Calculated properties

ordered MgTe₀.₇₅S₀.₂₅ (space group P3m1, No. 156) was studied in HSE06, where its calculated E_g^dir equals 2.74 eV and its calculated band gap with SOC equals 2.45 eV.
Bi₃Ge₃LaS₃Se₉ (space group R3c, No. 161) was studied in HSE06, where its calculated band gap equals 1.9 eV.